Simulation summary

Within LAK on r2SCAN geometries, a Zn atom (bonded to 4 O; 3.41 Å from the defect) at an O vacancy with one H 2.9 Å away (charge -1; as H on metal; the missing O was bonded to 1 Ga and 2 Zn; the metals nearest to the vacant site are Ga at 1.5 Å, Zn at 1.7 Å, Zn at 1.8 Å, Zn at 2.7 Å and Ga at 3.3 Å) in amorphous In-Ga-Zn oxide (In:Ga:Zn = 1:3:6) (remark: such values missed their lab check; a learned potential made the glass; metals trap two of the electrons, and in HSE06 such forms are almost never as stable as charge +1) is found to have a C_Q(⁶⁷Zn) of -23.1 MHz.
Within hybrid DFT (HSE06), C_{O}-Si_{Zr} in m-zirconium oxide (charge +1, spin 1/2, on the O site with 4 Zr at a mean 2.21 Å, about C1 symmetry, nucleus: O with 3 Zr at 2.06 to 2.18 Å, 2.86 Å from the atom with the most spin) (remark: this charge is never the stable one) is found to have a ¹⁷O isotropic hyperfine coupling constant of -6.53 MHz, a ¹⁷O dipolar hyperfine coupling T (A∥ = a_iso + 2T) of -1.53 MHz, a ¹⁷O CQ of 1.03 MHz, a nuclear quadrupole coupling asymmetry η of 0.16, a net spin within the atom's Voronoi cell of 0.011 electrons and a s-projected spin magnetization within the atom's PAW sphere of 0.001 electrons.
Cd_{Ga}-Mg_{Ga} in alpha-gallium(III) nitride (charge -1, spin 1/2, about Cs symmetry, nucleus: Ga with 4 N at 1.93 to 1.96 Å, 5.12 Å from the atom with the most spin, mean of 2 alike) was studied in hybrid DFT (HSE06) (remark: the isotropic part lacks core polarization), where its gallium-69 hyperfine parameter along the principal axis of weakest coupling equals -6.18 MHz, its ⁶⁹Ga principal hyperfine coupling constant (second largest in magnitude) equals -11.3 MHz and its principal value of A(⁶⁹Ga) with the greatest magnitude equals -11.5 MHz.
A Ga atom (bonded to 4 O; 3.70 Å from the defect) at interstitial H (charge -1; as H on metal; nearest metals Zn at 1.6 Å, Zn at 1.8 Å, Zn at 2.9 Å, In at 3.3 Å and Ga at 3.5 Å) in amorphous In-Ga-Zn-O (In:Ga:Zn = 1:2:1) was studied in HSE06 on r2SCAN geometries (remark: such values missed their lab check; a learned potential made the glass; usually not the lowest form at this charge; includes a lasting rearrangement of the glass), where its NQCC C_Q for Ga-71 equals -9.9 MHz.
A Ga atom (neighbours O at 1.80, 1.84 and 1.85 Å; H at 1.68 Å; nearest metal Zn at 2.93 Å; 1.68 Å from the defect) at an O vacancy holding one H (charge +1; as H on metal; the missing O was bonded to 1 Ga and 2 Zn; nearest metals Ga at 1.8 Å, Zn at 1.9 Å, Zn at 2.6 Å, Zn at 3.4 Å and Ga at 3.4 Å) in amorphous gallium-zinc oxide (1:2 Ga:Zn) was studied in LAK ΔSCF on r2SCAN geometries (remark: not checked against measurements; a learned potential made the glass; without the cell's charged background, about 0.2 eV higher per unit of positive charge), where its core-electron binding energy shift ΔCEBE of Ga 2p from the Ga mean in the defect-free film equals 0.10 eV.
C on Si's site next to a vacancy of O in alpha-quartz SiO2 in P3221 (net spin 1 μB at charge +1 and 0 μB at charge 0, in a metastable form at charge 0) was studied in HSE06 + one-dimensional multiphonon theory (remark: one charge is never the lowest (negative U); one vibration describes it poorly; other routes probably dominate; such values missed their lab check badly, and real capture can be far faster), where its direct multiphonon-emission cross section for valence-band hole capture at room temperature, q = 0 equals 4.4e-15 cm², its direct multiphonon-emission cross section for valence-band hole capture at 150 K, q = 0 equals 6.9e-15 cm², its direct multiphonon-emission cross section for valence-band hole capture at 450 K, q = 0 equals 3.2e-15 cm², its hole trapping coefficient at room temperature via direct multiphonon emission, trap charge state 0 prior to capture equals 2.5e-08 cm³/s and its activation energy of the hole capture cross section near 300 K for charge state 0 equals -0.02 eV.
Within r2SCAN+rVV10, Sb_6 cluster adsorbed on Pt(111) (most stable isomer lying flat on the surface) (remark: the program warned about an electronic state) is found to have a smallest Sb-Sb separation within the cluster of 3.25 angstrom, a d_min to surface Pt of 2.53 angstrom, a Bader charge transfer from the cluster to the support (positive when the cluster loses electrons) of 3.67 e, a Hirshfeld net spin population N↑ − N↓ of the cluster of 0.0 μB and a cluster–support adhesion energy, E_adh (gas-phase cluster fixed in the adsorbed geometry as reference, positive for binding) of 21.47 eV.
The 13 O atoms (those within 4 Å of the defect) at an O vacancy holding one H (charge +1; as H on metal; the missing O was bonded to 1 In and 2 Ga; nearest metals Ga at 1.7 Å, In at 2.2 Å, Ga at 2.8 Å, Ga at 3.0 Å and Ga at 3.3 Å) in amorphous In-Ga oxide (In:Ga = 1:5) was studied in DFT (r2SCAN) (remark: not checked against measurements; a learned potential made the glass; includes a lasting rearrangement of the glass; without the cell's charged background, about 0.2 eV higher per unit of positive charge), where its average initial-state O 1s core-level binding energy shift relative to the same atoms in the defect-free structure equals 0.11 eV.
Within r2SCAN on HSE06 geometries, the point defect N_{O} in bixbyite indium sesquioxide in Ia-3 (charge +2, spin 1/2, about C1 symmetry, nucleus: In with 5 O at 2.09 to 2.21 Å and 1 N at 2.32 Å, 2.32 Å from the atom with the most spin) (remark: the isotropic part lacks core polarization) is found to have a Fermi contact hyperfine parameter a of ¹¹⁵In of -217 MHz and a b(¹¹⁵In) (A∥ = a + 2b) of 11.8 MHz.
Within ωB97M-V//r2SCAN+rVV10, the reaction O-H* + Ga(acac)3 → O-Ga(acac)2* + Hacac (first ligand exchange) on hydroxylated (010) surface of β-Ga2O3 with terminal and bridging OH densities of 5.8 and 5.8 nm⁻², respectively (1.37 nm² simulation cell) (remark: not checked against measurements; a bond of the adsorbed molecule has already changed; that state lies past the path's highest saddle) is found to have a precursor-state adsorption energy before reaction (negative = bound) of -1.47 eV.
the gas-phase dissociation HfCl2(OiPr) → HfCl(OiPr) + Cl was studied in CCSD(T)//ωB97X-D3(BJ) (remark: not checked against measurements; the spin-orbit correction may lower a closed shell slightly too much), where its BDE(0 K) equals 4.98 eV.
An added F atom (bonded to 1 Ga at 1.92 Å and 1 Al at 1.97 Å with an angle of 92°; 0.2 Å into the amorphous Al2O3 from the interface at the Ga face (0001) of GaN) at an N vacancy with added 2 F (charge +1; 1.1 Å into the GaN from the interface at the Ga face (0001) of GaN) in a stack of GaN(0001) with an overlayer of Al2O3 was studied in hybrid DFT (HSE06) (remark: one small model of the interface; the glass has partly ordered; includes a wider rearrangement of the stack), where its ground-state intrinsic atomic orbital (IAO) charge on the fluorine atom equals -0.47 e.
Within CCSD(T)//ωB97X-D3(BJ), the gas-phase dissociative electron attachment e⁻ + SnCl2(SMe2) → SnCl(SMe2)⁻ (as loosely held pieces) + Cl (remark: not checked against measurements) is found to have an Eth (thermochemical, 0 K) of 3.05 eV.
Solute In atoms in trigonal divanadium nitride in P-31m (chemical potentials bounded by the elemental phases or spontaneous vacancy formation, competing compounds not considered) was studied in DFT (r2SCAN) (remark: not checked against measurements), where its V-rich equilibrium activation enthalpy of interstitial diffusion, with its most stable site as the zero of energy equals 5.73 eV and its N-rich equilibrium activation enthalpy of interstitial diffusion, with its most stable site as the zero of energy equals 7.37 eV.
Within HSE06-D3(BJ) on r2SCAN+rVV10 geometries, one C atom on free-standing monolayer 1H-WSe2 with one Se vacancy in the upper face (where it lands from above) is found to have a theoretical Eg at Γ (80-atom periodic sheet) of 1.24 eV.
Within DFT-PBEsol, the band of the twist of SiH2 bonded to N and O (mixed with the C-C stretch of CH3 bonded to C; one mode per cell) at the reacting site before the step O-SiH2(NHtBu)* + H2O → O-SiH2(OH)* + tBuNH2 (earlier: SiH2(NHtBu)2 binds at O-H and loses NHtBu as tBuNH2) on amorphous InGaZnO4 with 6.9 OH per nm² (1.2 nm² cell) (remark: not checked against measurements; one small patch, and a learned potential made the glass; rough, from few k-points) is found to have an in-plane IR intensity per cell (x + y) of 4.5 km/mol.